Computed values

PBEsol run on BaPd6Si4 in P-6m2 finished: DOS within ~0.4 eV of E_F = 0.418 states/eV per atom
r2SCAN run on La5Ag2Zn in I4/mcm, neutral La antisite on the Ag site, calculated in a cell of 32 atoms finished: DOS within ~0.4 eV of E_F = 1.066 states/eV per atom
LDA run on Y6GaAs2Se3 in C2/m, neutral missing Y atom (next to 2 As, 1 Ga and 3 Se), calculated in a cell of 36 atoms finished: DOS within ~0.4 eV of E_F = 0.321 states/eV per atom
PBEsol run on NiAs-type aluminum phosphide in P63/mmc (remark: doubtful) finished: DOS within ~0.4 eV of E_F = 0.210 states/eV per atom
vdW-DF-C09 run on NiCr2O4 in I41/amd, Al substituting for Ni, 1 in 4 finished: DOS within ~0.4 eV of E_F = 0.789 states/eV per atom, spin polarisation near the Fermi level = -0.75 %, net μ_spin per cell = 26.37 Bohr magnetons, highest spin magnetic moment among all atomic sites = 2.701 Bohr magnetons
rev-vdW-DF2 run on Nb2WMoS8 in Pm, Bi on the Nb site (site 1 of 2), 1-in-4 replacement finished: DOS within ~0.4 eV of E_F = 0.402 states/eV per atom
HSE06 run on TiNb3C2P2 in P3m1, S on the P site (next to 3 Nb and 3 Ti), 1-in-8 replacement finished: DOS within ~0.4 eV of E_F = 0.246 states/eV per atom
AM05 run on hafnium disilicide (HfSi2) in C2/c finished: DOS within ~0.4 eV of E_F = 0.269 states/eV per atom